Simulation summary

crystal & case & functional & remark & apparent activation energy relative to the separated reactants [eV] & change in transition-state energy due to the inhibitor (inhibited − uninhibited, most favorable site on each) [eV] \\
\hline
bare W(110) slab & reaction HfCl4 → HfCl3* + Cl* at a full inhibitor layer of hexafluoroacetylacetone (enol) (bound by Hhfac → C5HO2F6* + ½ H2; 2.0 per nm²), simulation cell cross-section 1.48 nm² & rev-vdW-DF2//r2SCAN+rVV10 & not checked against measurements; an unconfirmed saddle & -1.15 & 1.47 \\